Calculated properties

According to rev-vdW-DF2, the surface reaction BH3_ads → BH2_ads + H_ads on Mo(110) with 10.7 × 10¹⁴ cm⁻² of preadsorbed F (1.12 nm² cell) (remark: the layer has a lower arrangement that the search missed; the layer rearranges into a higher form than its reference, and a lower one may exist) has a r(B···H) of the scissile bond in the transition structure of 1.84 Å, a ν_imag of the transition state (magnitude, slab frozen) of 629 cm-1, a Bader charge on the adsorbate in the transition state (net) of -0.78 e and a ΔE_ZPE‡ for the forward reaction of -0.07 eV.